Simulation summary

a-InGaZnO4 surface with an areal OH density of 6.9 × 10¹⁴ cm⁻², reaction O-InEt2* + H2O → O-InEt(OH)* + C2H6 (co-reactant's ligand exchange; following O-H* + InEt3 → O-InEt2* + C2H6; the grafted In is bonded to two O of the surface), 1.16 nm² cell / HSE06-D3(BJ)//r2SCAN+rVV10 (remark: one patch of a glass that a learned potential made) / computed gap of the thin slab with its surface states (before the step): 2.79 eV / highest occupied level of the slab (before the step, relative to vacuum): -6.29 eV / lowest unoccupied level of the slab (before the step, relative to vacuum): -3.50 eV
β-Si3N4(0001) with surface Si-H and NH densities of 6.0 and 6.0 nm⁻², etch step (*N)2(*NH)SiH + HF(g) + NH3(g) → (*N)2(*NH)SiF + H2(g) + NH3(g) (HF replacing H, with NH3 as the proton's relay), 1.50 nm² cell / r2SCAN+rVV10 / computed gap of the thin slab with its surface states (before the step): 4.53 eV / computed gap of the thin slab with its surface states (after the step, with any gaseous product gone): 4.54 eV
silicon (100) surface in the 2×1 reconstruction with one fluorine atom at each end of every dimer, etch step (*Si)2SnF2 → the surface without it + SnF2(g) (SnF2 leaving; once the site has reacted with 1 F2; Sn in place of the reacting Si atom), 1.18 nm² cell / HSE06-D3(BJ)//r2SCAN+rVV10 (remark: its k-points omit Γ, so the gap may be too wide; the saddle covers only a later part of the step; the saddle may be that of another motion) / computed gap of the thin slab with its surface states (at the transition state): 1.45 eV
Si0.5Ge0.5(100)-(2×1), with one Cl on each dimer atom, etch step H(g) → H (on the site's neighbour Si), with the surface's Ge-Si parted (the first reaction of H• near the Ge-Si back bond of (*Si)2(*SiCl)GeCl), near the site: one Si that starts bonded to Si at 2.34, Ge at 2.39, Ge at 2.40 and Ge at 2.40 Å, 1.22 nm² cell / r2SCAN+rVV10 (remark: its k-points omit Γ, so the gap may be too wide; one random arrangement of the alloy; the saddle may be that of another motion) / computed gap of the thin slab with its surface states (at the transition state): 1.48 eV
bare rutile GeO2(110) slab, etch step *OH + *OH → *O + H2O(g) (H2O forming from OH and a neighbouring OH; once the site has reacted with 2 HCl), 1.07 nm² cell / HSE06-D3(BJ)//r2SCAN+rVV10 (remark: sensitive to the slab's thickness; the initial surface may have a lower form) / computed gap of the thin slab with its surface states (before the step): 3.58 eV / highest occupied level of the slab (before the step, relative to vacuum): -9.01 eV / lowest unoccupied level of the slab (before the step, relative to vacuum): -5.43 eV
amorphous Si2N2O surface with 1.7 NH2/nm², 3.4 OH/nm² and 3.4 NH/nm², etch step (*NH)2(*O)SiF + HF(g) → (*NH)2SiF2 + *OH (HF breaking the Si-O back bond, with a neighbouring group of the surface as the proton's relay), at the Si that starts bonded to F at 1.59, O at 1.64, N at 1.69 and N at 1.71 Å, whose 1.64 Å bond breaks, 1.18 nm² cell / HSE06-D3(BJ)//r2SCAN+rVV10 (remark: its edge-sharing tetrahedra may be unusually reactive; one patch of a glass that a learned potential made; one site of one small amorphous model; the surface is metastable, as it has a lower form) / computed gap of the thin slab with its surface states (with the products adsorbed): 5.26 eV
clean (110) surface of InP, reaction Ga(C2H5)3(g) → Ga(C2H5)2* + C2H5* (dissociative adsorption; Ga(C2H5)2 goes to the P atom and C2H5 to the In atom) at two bonded surface atoms (bare In and bare P), 1.47 nm² cell / r2SCAN+rVV10 (remark: its k-points omit Γ, so the gap may be too wide) / computed gap of the thin slab with its surface states (before the step): 1.96 eV / computed gap of the thin slab with its surface states (at the transition state): 1.98 eV / computed gap of the thin slab with its surface states (with the products adsorbed): 1.99 eV
bare (100)-oriented MgO substrate, etch step COF2(g) → COF (on 1 Mg and 1 O) + F (on 2 Mg), with the surface's Mg-O parted (COF2 breaking its C-F bond), 1.41 nm² cell / HSE06-D3(BJ)//r2SCAN+rVV10 (remark: the product is barely a minimum) / computed gap of the thin slab with its surface states (with the products adsorbed): 4.78 eV
germanium (100) surface in the 2×1 reconstruction with one fluorine atom at each end of every dimer, etch step (*Ge)2GeF2 + H(g) → (*Ge)GeHF2 + *Ge• (H• breaking the Ge-Ge back bond; once the site has reacted with 1 F2), 1.28 nm² cell / HSE06-D3(BJ)//r2SCAN+rVV10 (remark: its k-points omit Γ, so the gap may be too wide) / computed gap of the thin slab with its surface states (before the step): 1.75 eV / highest occupied level of the slab (before the step, relative to vacuum): -7.62 eV / lowest unoccupied level of the slab (before the step, relative to vacuum): -5.87 eV / computed gap of the thin slab with its surface states (with the products adsorbed): 0.91 eV
bare (10-10)-oriented AlN substrate, etch step CCl4(g) → CCl3 (on 2 Al) + Cl (on 1 Al), where the CCl3 is held only through its Cl, with no bond from its C to the surface (CCl4 breaking its C-Cl bond), 0.93 nm² cell / HSE06-D3(BJ)//r2SCAN+rVV10 (remark: a far lower form of the product probably exists) / computed gap of the thin slab with its surface states (with the products adsorbed): 1.92 eV
TiO2(101) (anatase, clean surface), etch step CF3I(g) → CF3 (on 1 O and 1 Ti) + I (on 1 Ti) (CF3I breaking its C-I bond), 1.16 nm² cell / HSE06-D3(BJ)//r2SCAN+rVV10 / computed gap of the thin slab with its surface states (before the step): 4.04 eV / highest occupied level of the slab (before the step, relative to vacuum): -8.58 eV / lowest unoccupied level of the slab (before the step, relative to vacuum): -4.54 eV / computed gap of the thin slab with its surface states (at the transition state): 2.06 eV / computed gap of the thin slab with its surface states (with the products adsorbed): 1.97 eV
S-deficient monolayer MoS2 lacking one in 16 of the top-layer S atoms, etch step COF2(g) → COF (near the surface, with no covalent bond to it) + F (on 3 Mo) (COF2 breaking its C-F bond), 1.40 nm² cell / HSE06-D3(BJ)//r2SCAN+rVV10 (remark: its electronic state is in doubt; its k-points omit Γ, so the gap may be too wide) / computed gap of the thin slab with its surface states (at the transition state): 1.16 eV
α-cristobalite SiO2(101) with a single-silanol density of 4.9 nm⁻², reaction O-AlEt2* + N2O → O-AlEt(OEt)* + N2 (oxidant's insertion; following O-H* + AlEt3 → O-AlEt2* + C2H6; the grafted Al is bonded to one O and one OH of the surface), 1.63 nm² cell / HSE06-D3(BJ)//r2SCAN+rVV10 / computed gap of the thin slab with its surface states (before the step): 5.11 eV / highest occupied level of the slab (before the step, relative to vacuum): -6.53 eV / lowest unoccupied level of the slab (before the step, relative to vacuum): -1.42 eV / computed gap of the thin slab with its surface states (at the transition state): 2.68 eV / computed gap of the thin slab with its surface states (after the step, with any gaseous product gone): 5.70 eV / highest occupied level of the slab (after the step, with any gaseous product gone, relative to vacuum): -7.04 eV
hydroxylated wurtzite ZnO(0001), with 5.6 bridging OH per nm², reaction O-H* + BCl3 → O-BCl2* + HCl (first ligand exchange), 1.08 nm² cell / HSE06-D3(BJ)//r2SCAN+rVV10 (remark: the polar slab has an unscreened field) / computed gap of the thin slab with its surface states (before the step): 2.82 eV / highest occupied level of the slab (before the step, relative to vacuum): -4.97 eV / lowest unoccupied level of the slab (before the step, relative to vacuum): -2.15 eV
−3.0% biaxially strained Si(001)-2×1 with H termination, neutral Bi atom on Si's site, 2.22 nm² cell / HSE06-D3(BJ)//r2SCAN+rVV10 (remark: its k-points omit Γ, so the gap may be too wide) / computed gap of the thin slab with its surface states (with Bi in the top atomic layer, without that site's H): 1.55 eV / highest occupied level of the slab (with Bi in the top atomic layer, without that site's H, relative to vacuum): -5.07 eV / lowest unoccupied level of the slab (with Bi in the top atomic layer, without that site's H, relative to vacuum): -3.52 eV
hydroxylated Y2O3(111) (bixbyite) with 3.1 μ-OH per nm², reaction OH* + MeOH → OMe* + H2O (surface group's replacement), 1.94 nm² cell / HSE06-D3(BJ)//r2SCAN+rVV10 (remark: the product isn't quite the equation's) / computed gap of the thin slab with its surface states (after the step, with any gaseous product gone): 4.67 eV / highest occupied level of the slab (after the step, with any gaseous product gone, relative to vacuum): -5.91 eV / lowest unoccupied level of the slab (after the step, with any gaseous product gone, relative to vacuum): -1.24 eV
bare (110)-oriented GaAs substrate, etch step *GaCl + HCl(g) → *GaCl-Cl + H (on 1 As), where Cl is shared with Ga (HCl splitting its H-Cl bond; once the site has reacted with 1 HCl), 1.35 nm² cell / HSE06-D3(BJ)//r2SCAN+rVV10 (remark: its k-points omit Γ, so the gap may be too wide; the molecule first splits at other atoms; the saddle covers only a later part of the step) / computed gap of the thin slab with its surface states (at the transition state): 2.04 eV
hydroxylated monoclinic HfO2(-111) surface bearing 2.3 terminal OH and 2.3 bridging OH per nm², reaction O-H* + ZnCl2 → O-ZnCl* + HCl (first ligand exchange), 1.31 nm² cell / HSE06-D3(BJ)//r2SCAN+rVV10 / computed gap of the thin slab with its surface states (before the step): 5.93 eV / highest occupied level of the slab (before the step, relative to vacuum): -7.75 eV / lowest unoccupied level of the slab (before the step, relative to vacuum): -1.82 eV / computed gap of the thin slab with its surface states (at the transition state): 5.33 eV / computed gap of the thin slab with its surface states (after the step, with any gaseous product gone): 5.33 eV / highest occupied level of the slab (after the step, with any gaseous product gone, relative to vacuum): -7.26 eV
clean (11-20) surface of AlN, neutral Be atom on Al's site, 1.07 nm² cell / HSE06-D3(BJ)//r2SCAN+rVV10 (remark: includes a rearrangement of the surface; its electronic state is in doubt; its k-points omit Γ, so the gap may be too wide) / computed gap of the thin slab with its surface states (with Be in the third atomic layer): 0.50 eV / highest occupied level of the slab (with Be in the third atomic layer, relative to vacuum): -5.91 eV / lowest unoccupied level of the slab (with Be in the third atomic layer, relative to vacuum): -5.41 eV
In2O3(111) (bixbyite, Ia-3, clean surface), etch step *OH + *OH → *O + H2O(g) (H2O forming from OH and a neighbouring OH; once the site has reacted with 2 HF), 1.78 nm² cell / HSE06-D3(BJ)//r2SCAN+rVV10 / computed gap of the thin slab with its surface states (at the transition state): 2.35 eV / computed gap of the thin slab with its surface states (after the step, with any gaseous product gone): 2.31 eV / highest occupied level of the slab (after the step, with any gaseous product gone, relative to vacuum): -7.44 eV / lowest unoccupied level of the slab (after the step, with any gaseous product gone, relative to vacuum): -5.13 eV
alpha-Al2O3(1-102) bearing 4.1 terminal OH/nm² and 4.1 bridging OH/nm², etch step *Al + *OH + HF(g) + H2O(g) → *Al-F + H2O(g) + H2O(g) (HF turning OH into H2O, with H2O as the proton's relay), 1.22 nm² cell / HSE06-D3(BJ)//r2SCAN+rVV10 / computed gap of the thin slab with its surface states (before the step): 6.15 eV / highest occupied level of the slab (before the step, relative to vacuum): -7.38 eV / lowest unoccupied level of the slab (before the step, relative to vacuum): -1.23 eV / computed gap of the thin slab with its surface states (after the step, with any gaseous product gone): 6.17 eV / highest occupied level of the slab (after the step, with any gaseous product gone, relative to vacuum): -7.65 eV / lowest unoccupied level of the slab (after the step, with any gaseous product gone, relative to vacuum): -1.48 eV